DFT results

| Compound | Functional | Remark | log10 of the pseudo-first-order rate coefficient (s⁻¹) at 200 °C under 100 Pa of the co-reactant | log10 of the pseudo-first-order rate coefficient (s⁻¹) at 300 °C under 100 Pa of the co-reactant | log10 of the pseudo-first-order rate coefficient (s⁻¹) at 400 °C under 100 Pa of the co-reactant |
|---|---|---|---|---|---|
| gas-phase reaction Mo(NMe2)6 + H2O → Mo(NMe2)5(OH) + HNMe2 | transition-state theory on PBE0-D3(BJ) | not checked against measurements; the barrier from the reactants' complex may be much higher | -19.2 | -15.5 | -12.9 |